When ZrO2 in the antipolar Pbca structure, dual-substituted on the cation sublattice with 3.12% Si and 3.12% Sn (stress-free, one quasi-random Zr30SiSnO64 cell) is calculated with r²SCAN+rVV10, the mean q_B(Si) is 3.27 e, the mean q_B(Zr) is 2.69 e, the mean q_B(Sn) is 2.60 e and the mean q_B(O) is -1.35 e.